Simulation summary

formula & space group & system & method & remark & lattice thermal conductivity reduction at 300 K [%] & thermal resistivity increment ΔW (300 K) [m K/kW] \\
\hline
monoclinic HfO2 & - & point defect P_i, charge state +3, free-carrier scattering neglected, defect concentration 1 × 10²⁰ cm⁻³, directionally averaged & HSE06 (partly with r2SCAN force constants) + T-matrix and Boltzmann transport & the same calculation in r2SCAN missed its lab check on dopants that give free carriers; the defect's scattering is probably a little low; the host's anharmonic force constants fit less well than usual & 26 & 27 \\
bixbyite In₂O₃ & - & Er replacing In, C2-symmetric In site, charge +2, no free-carrier scattering, 1e20 defects/cm³ & PBEsol (partly with r2SCAN force constants) + T-matrix and Boltzmann transport & the same calculation in r2SCAN missed its lab check on dopants that give free carriers; the defect's scattering is probably a little low & 19 & 18 \\
cubic ZnTe & - & point defect P_Zn, q = +1, defect density 1×10²⁰ cm⁻³, without phonon-carrier scattering & PBEsol (partly with r2SCAN force constants) + T-matrix and Boltzmann transport & the same calculation in r2SCAN missed its lab check on dopants that give free carriers; the defect's scattering is probably a little low; from a small supercell, whose images affect the defect strongly & 65 & 86 \\
rhombohedral ZnInGaO4 & R3m & point defect Ce_Ga, ordered structure, charge state +1, phonon-carrier scattering neglected, defect concentration 1×10²⁰ cm⁻³, directionally averaged & PBEsol (partly with r2SCAN force constants) + T-matrix and Boltzmann transport & the same calculation in r2SCAN missed its lab check on dopants that give free carriers; the defect's scattering is probably a little low; the real, disordered material conducts heat much less well; probably a little high, from the phonon mesh & 20 & 11 \\
zinc-blende GaSb & F-43m & vacancy on Sb's site, charge +1, no free-carrier scattering, 1e20 defects/cm³ & PBEsol (partly with r2SCAN force constants) + T-matrix and Boltzmann transport & the same calculation in r2SCAN missed its lab check on dopants that give free carriers; the defect's scattering is probably a little low; from a small supercell, whose images affect the defect strongly; the host's gap nearly or wholly closes in this functional; a lower structure may have been missed; this charge state may not be the stable one & 73 & 90 \\
beta-Ga2O3 & - & point defect Br_O, O site (CN = 3, two octahedral Ga neighbors), defect charge +1, defect density 1e20 cm^-3, carrier scattering of phonons excluded, mean over crystal directions & HSE06 (partly with r2SCAN force constants) + T-matrix and Boltzmann transport & the same calculation in r2SCAN missed its lab check on dopants that give free carriers; the defect's scattering is probably a little low; probably a little high, from the phonon mesh & 17 & 12 \\